Computed values

1. baddeleyite-type hafnia, (C_O + Sn_Hf) complex, 4-fold Hf-coordinated O site, mean distance 2.20 Å, total magnetic moment 2 μB for q = 0 and 1 μB for q = -1, metastable configuration for q = 0: HSE06 (remark: one charge is never the lowest (negative U)) ε(0/1−) − Ev 2.62 eV, Ec − ε(0/1−) 3.10 eV